We ran r²SCAN on Ba2PbZrO6 (R32) and found that its net magnetic moment μ is 0.00 μB per atom.
We ran r²SCAN on BaSrCaSeO6 (F-43m) and found that its net magnetic moment μ is 0.00 μB per atom.
We ran r²SCAN on Li2PtSn (#131) and found that its net magnetic moment μ is 0.00 μB per atom.
When Ba3SrSn3Si (#8) is calculated with PBEsol, the net magnetic moment μ is 0.00 μB per atom.
We ran r²SCAN+rVV10 on Na4AgAuBi2 (#187) and found that its net magnetic moment μ is 0.00 μB per atom.
When MgRh3SiB (P-62m) is calculated with r²SCAN, the net magnetic moment μ is 0.00 μB per atom.
We ran r²SCAN+rVV10 on YBiAl2Se6 (Pm) and found that its net magnetic moment μ is 0.00 μB per atom.
We ran r²SCAN+D4 on 1T-HfTe2 and found that its net magnetic moment μ is 0.00 μB per atom.
When LaAl2Ge2 (#164) is calculated with r²SCAN, the net magnetic moment μ is 0.00 μB per atom.
When Y2TiAl3 (R-3m) is calculated with r²SCAN, the net magnetic moment μ is 0.00 μB per atom.
When Ti2B2C (#166) is calculated with LDA, the net magnetic moment μ is 0.00 μB per atom.
When NiMnF6 (#148) is calculated with r²SCAN+U, the net magnetic moment μ is 0.62 μB per atom. Experimentally, NiMnF6 (R-3) has a saturation moment per atom of 0.569 μB (LiSbF6 type, 4.2 K, magnetization vs 1/H).
When Cu7Al (#225) is calculated with r²SCAN, the net magnetic moment μ is 0.00 μB per atom.
We ran r²SCAN on NaTmPb2 (#123) (remark: 4f moments left out) and found that its net magnetic moment μ is 0.04 μB per atom.
We ran r²SCAN on Ca2NiTiO6 (#12) and found that its net magnetic moment μ is 0.00 μB per atom.
When LiCdInSe3 (#8) is calculated with r²SCAN+rVV10, the net magnetic moment μ is 0.00 μB per atom.
We ran r²SCAN on PaRu2Ga (#123) and found that its net magnetic moment μ is 0.00 μB per atom.
When YAlO3 perovskite is calculated with r²SCAN, the net magnetic moment μ is 0.00 μB per atom.
When BaY2Si3O10 (#123) is calculated with r²SCAN, the net magnetic moment μ is 0.00 μB per atom.
We ran r²SCAN on PbGeCl2F2 (#8) and found that its net magnetic moment μ is 0.00 μB per atom.
We ran r²SCAN on Ga2Si2O7 (#12) and found that its net magnetic moment μ is 0.00 μB per atom.
When NaSb2O2Cl3 (#12) is calculated with r²SCAN+rVV10, the net magnetic moment μ is 0.00 μB per atom.
When SrGa2H2 (P-3m1) is calculated with r²SCAN+rVV10, the net magnetic moment μ is 0.00 μB per atom.
We ran r²SCAN on NaTa(BO3)2 (R-3c) and found that its net magnetic moment μ is 0.00 μB per atom.